According to DFT-LDA, Bi₂SeSTe (No. 8) (remark: doubtful: it includes the strain energy of another functional's geometry) has a mixing enthalpy with respect to R3̄m Bi₂Se₂Te and R3̄m Bi₂S₂Te of 0.001 meV per atom.

At the r2SCAN meta-GGA level, Bi4SeS3Te2 (Pm) (remark: doubtful: it includes the strain energy of another functional's geometry) shows a mixing enthalpy with respect to R3̄m Bi₂Se₂Te and R3̄m Bi₂S₂Te of 0.437 meV per atom.